Cu2HgSiSe4 (space group Pmn21) / DFT-r2SCAN / bulk modulus: 66 GPa
Sc2SbSe (space group Fd-3m) / DFT-r2SCAN / bulk modulus: 77 GPa
In$_{6}$Rb$_{3}$Cs$_{3}$Sb$_{4}$Te$_{8}$ (space group P$\bar{1}$, #2) / r2SCAN+rVV10 / bulk modulus: 16 GPa
orthorhombic InAgS$_{2}$ / r2SCAN+rVV10 / bulk modulus: 62 GPa; vs measured: InAgS2 (chalcopyrite, I-42d): bulk modulus 54.1 GPa